cubic Ir [Fm-3m], self-supporting film (orientation (100), thickness 1.73 nm), 9 monolayers, 300 K, transport along [001] | RPBE on rescaled r2SCAN geometries (remark: not checked against measurements) | ballistic conductance per unit width G/W 36.7 G₀/nm | conductance per unit cross-section in the ballistic limit 1.62 ×10¹⁵ S/m² | (G$_{bal}$/A)/(G$_{bal}$/A)_bulk 0.808 | electrical conductivity normalized to the bulk value for the same constant relaxation time 0.655
cubic Rh [Fm-3m], self-supporting film (orientation (111), thickness 1.1 nm), slab of 5 atomic layers, ordered N adlayer (8 atoms/nm²) on the top surface, 300 K, transport along [1-21] | RPBE on rescaled r2SCAN geometries (remark: not checked against measurements; functionals differ widely on its moments) | ballistic conductance per unit width G/W 21.8 G₀/nm | conductance per unit cross-section in the ballistic limit 1.52 ×10¹⁵ S/m² | (G$_{bal}$/A)/(G$_{bal}$/A)_bulk 0.673 | electrical conductivity normalized to the bulk value for the same constant relaxation time 0.460 | ballistic conductance relative to the clean film along the same crystal direction 0.856
cubic Mo [Im-3m], self-supporting film (orientation (111), thickness 1.37 nm), 15 monolayers, 300 K, transport along [1-21] | DFT-r2SCAN (remark: not checked against measurements) | ballistic conductance per unit width G/W 8.26 G₀/nm | conductance per unit cross-section in the ballistic limit 0.469 ×10¹⁵ S/m² | (G$_{bal}$/A)/(G$_{bal}$/A)_bulk 0.393 | electrical conductivity normalized to the bulk value for the same constant relaxation time 0.126
cubic NiAl [Pm-3m], self-supporting film (orientation (110), thickness 1.82 nm), slab of 9 atomic layers, ordered O adlayer (8.6 atoms/nm²) on the top surface, 300 K, transport along [1-10] | DFT-r2SCAN (remark: not checked against measurements) | ballistic conductance per unit width G/W 13.7 G₀/nm | conductance per unit cross-section in the ballistic limit 0.582 ×10¹⁵ S/m² | (G$_{bal}$/A)/(G$_{bal}$/A)_bulk 0.566 | electrical conductivity normalized to the bulk value for the same constant relaxation time 0.391 | ballistic conductance relative to the clean film along the same crystal direction 0.650